Computed values

Compound; Symmetry; Case; Method; Result
tetragonal B₂PAs; P-4m2; -; MACE-MPA-0 (machine-learned potential); E_f -0.21 eV per atom
orthorhombic CoSnPb; Ima2; -; LDA; E_f 0.05 eV per atom
tetragonal ScRhGa₅; P4/mmm; -; BLYP; E_f -0.45 eV per atom
tetragonal ordered Sc₀.₅Al₀.₅N; P-4m2; (001)-plane biaxial strain: +1%; SCAN; "energy relative to the unstrained structure 1.631 meV atom⁻¹; average in-plane stress (tensile positive) 2.041 GPa"